DFT results

At the r2SCAN-D4//ωB97X-D3(BJ) level, the gas-phase dissociative electron attachment e⁻ + CHFBrI → CHFBr⁻ + I (remark: not checked against measurements) shows a 0 K thermochemical threshold energy of 0.77 eV.
According to rev-vdW-DF2, the conversion of adsorbed CHNC(CH3)NC and adsorbed oxygen into adsorbed CNC(CH3)NC and adsorbed OH on Rh(111) has a length of the breaking C-H bond in the transition state of 1.46 angstrom, a forming H-O bond distance at the TS of 1.17 angstrom, an imaginary frequency of the transition state (magnitude, rigid slab) of 1317 1/cm, a net atomic Bader charges summed over the adsorbate in the transition state of -1.13 e and a ZPVE correction to the forward barrier height of -0.16 eV.